Calculated properties

Task: estimate the LDA on r2SCAN+rVV10 geometries result for a vacuum-separated Hf0.5Zr0.5O2 (111) slab containing 5 cation layers and constructed from the monoclinic structure (space group P21/c) (alternating Hf/Zr layers, coverage of 1 HF per 49 Å² surface cell on each side) (remark: not checked against measurements; sensitive to the arrangement of H).
Answer: size of the vacuum-level shift from one face to the other 0.02 eV

Task: estimate the r2SCAN on r2SCAN+rVV10 geometries result for a polar o-phase (Pca21) HfO2 (100) film with 4 layers of metal ions and vacuum on both sides (P ∥ c, 2 H2O(ads) per face, 25 Å² cell) (remark: not checked against measurements; sensitive to the arrangement of H).
Answer: size of the vacuum-level shift from one face to the other 0.00 eV

Task: estimate the r2SCAN+rVV10 result for a free-standing (111) film of 5 cation layers cut from non-polar orthorhombic (Pbcn) ZrO2 (indexed on a 5.0 × 5.6 × 5.2 Å cell, with 4 H2O taken up on each face per 48 Å² cell) (remark: not checked against measurements; the Pbcn crystal isn't quite a minimum; some molecules are loosely bound and turn easily; sensitive to the arrangement of H).
Answer: size of the vacuum-level shift from one face to the other 0.00 eV and ionisation energy change ΔIE from the bare film (bulk band-edge reference, two-face average) -0.34 eV